Simulation summary

crystal & symmetry & case & functional & remark & result \\
\hline
hydroxylated β-Ga2O3(010), with 5.8 terminal OH and 5.8 bridging OH per nm² & - & C atom (in C9H24HfN3; bonded to 2 H, N and C; one of 3 alike) of the adsorbed product of the step O-H* + Hf(NEtMe)4 → O-Hf(NEtMe)3* + HNEtMe, coverage 0.73 per nm² & PBEsol ΔSCF on r2SCAN+rVV10 geometries & its lab check passed, but had no case like this; the product may have lower forms & BE(C 1s) relative to E$_{vac}$ of the surface prior to adsorption (single-line experimental calibration) 289.82 eV \\
beta-silicon nitride & - & complex formed by O substituting for N and P substituting for Si (O$_\text{N}$–P$_\text{Si}$), charge +1, spin 1/2, on the N site with 3 Si at a mean 1.73 Å, about Cs symmetry, nucleus: O with 2 Si at 1.65 Å, part of the defect, 3.04 Å from the atom with the most spin & r2SCAN on HSE06 geometries & this charge is never the stable one & nuclear quadrupole coupling constant of ¹⁷O -5.37 MHz; site spin magnetisation (Voronoi-cell integration) -0.001 electrons \\
gas-phase dissociation GaCl2(Me-amd) → GaCl2 + Me-amd & - & Me-amd: N,N'-dimethylacetamidinato & ωB97M-V//ωB97X-D3(BJ) & not checked against measurements & BDE(0 K) 4.11 eV \\
step in which adsorbed CH$_{3}$CHC(C)O and adsorbed O react to give adsorbed CH$_{2}$CHC(C)O and adsorbed OH on Mo(321) & - & - & harmonic transition-state theory on r2SCAN+rVV10//rev-vdW-DF2 & the same calculation in rev-vdW-DF2 missed its lab check on barriers & log10 of the forward rate coefficient in s⁻¹ per surface site at 200 °C, for unit coverages of the reactants -2.0; log10 of the forward rate coefficient in s⁻¹ per surface site at 300 °C, for unit coverages of the reactants 0.7; log10 of the forward rate coefficient in s⁻¹ per surface site at 400 °C, for unit coverages of the reactants 2.6; log10(k$_{rev}$/s⁻¹) at 300 °C, per site at unit coverages 0.3 \\
amorphous indium-zinc oxide (1:3 In:Zn) & - & Zn atom (bonded to 4 O at 1.95 to 2.11 Å), defect-free, quenched sample 1 & HSE06 on r2SCAN geometries & such values missed their lab check; a learned potential made the glass & QCC C_Q for Zn-67 16.7 MHz \\
isolated neutral Ne–Ir atom pair & - & lowest electronic state found, relative to the separate atoms & scalar-relativistic r2SCAN & not checked against measurements & energy relative to the separated atoms at R = 0.25 Å 7368.3 eV; energy relative to the separated atoms at R = 0.3 Å 4713.6 eV; energy relative to the separated atoms at R = 0.35 Å 3146.4 eV; energy relative to the separated atoms at R = 0.4 Å 2187.6 eV; energy relative to the separated atoms at R = 0.45 Å 1565.6 eV; energy relative to the separated atoms at R = 0.5 Å 1138.2 eV \\
AlH$_{2}$(CH$_{3}$)* dissociation into AlH$_{2}$* and CH$_{3}$* on the Al-terminated θ-CuAl$_{2}$(001) surface & - & - & rev-vdW-DF2 & this method puts whole depositions too far uphill & reaction energy with each species adsorbed separately 0.17 eV \\
gas-phase dissociative ionization e⁻ + Hf(NEtMe) → Hf⁺ + NEtMe + 2 e⁻ & - & - & r2SCAN-D4//ωB97X-D3(BJ) & not checked against measurements; an atom's spin-orbit lowering may be too small & thermochemical onset at 0 K 10.36 eV \\
Co/Si-terminated CoSi(100) with one Si atom 0.6 Å below the surface replaced by I & - & I relaxes off the site & rev-vdW-DF2 & - & vertical position of I above the clean surface's outermost atoms 1.47 Å; I off-centering distance 2.18 Å; d$_{min}$(I–Co) 2.59 Å; d$_{min}$(I–Si) 2.87 Å; I Bader charge -0.24 e; max. host atom displacement 0.12 Å \\
sp²-hybridized amorphous BN & - & one HCl molecule, at one cell's lowest site, centred 3.07 Å from the nearest atom of the undisturbed glass, closest contact H to N 1.77 Å, at rest & r2SCAN+rVV10 & the glass is a bond-switching model; for the intact gas, which may also react with the glass & net molecular charge (Bader) -0.08 e; bond length r of the molecule 1.356 Å; largest single-atom displacement of the glass network 0.13 Å; ΔE$_{strain}$ of the amorphous host 0.11 eV \\
amorphous indium-gallium oxide (3:1 In:Ga) & - & O atom (bonded to 2 In and 1 Ga at 1.91 to 2.19 Å), defect-free, quenched sample 1 & r2SCAN with semicore states & such values missed their lab check; a learned potential made the glass; the sign means little, as η is near 1 & ¹⁷O QCC (C_Q) -3.92 MHz \\
amorphous InGaZnO4 of low density (5.53 g/cm³) & - & Zn atom (bonded to 4 O; to 5 O without the defect; 2.86 Å from the defect) at interstitial H (charge -1; as H on metal; nearest metals Zn at 1.7 Å, In at 1.9 Å, Zn at 2.9 Å, In at 2.9 Å and In at 3.4 Å) & LAK on r2SCAN geometries & such values missed their lab check; a learned potential made the glass; usually not the lowest form at this charge & QCC C_Q for Zn-67 -17.0 MHz \\
TiCl$_{4}$ on clean α-Al$_{2}$O$_{3}$(1$\bar{1}$02) & - & coverage 0.82 per nm², intact & RPBE-D3//r2SCAN+rVV10 & not checked against measurements & binding energy to the surface (negative if bound) -2.56 eV \\
ZrNbP & Pnma & r2SCAN structure, axes b < a < c & r2SCAN with spin–orbit coupling & - & ρλ along the a axis at constant λ 18.3 ×10⁻¹⁶ Ω m²; product of bulk resistivity and electron mean free path for current along b, with constant mean free path 23.5 ×10⁻¹⁶ Ω m²; c-axis ρ₀λ figure of merit in the constant-mean-free-path approximation 19.3 ×10⁻¹⁶ Ω m²; ρλ product (constant mean free path, from the direction-averaged conductivity) 20.1 ×10⁻¹⁶ Ω m² \\
O adatom on a freestanding 2H-WTe$_{2}$ monolayer & - & - & DFT-HSE06 & the defect holds the carrier little better than the perfect sheet does; the same atoms are lower as another defect; such values missed their lab check & ε(0/-1) − E$_{v}$ 1.61 eV; E$_{c}$ − ε(0/-1) -0.08 eV; (0/-1) transition level referenced to vacuum -3.39 eV \\
CF$_{3}$CHOH + CF$_{3}$ dissociation channel of the isolated (CF$_{3}$)$_{2}$CHOH molecule & - & parent molecule: hexafluoroisopropanol & PBE0-D3(BJ)//ωB97X-D3(BJ) & not checked against measurements & BDE(0 K) 3.56 eV \\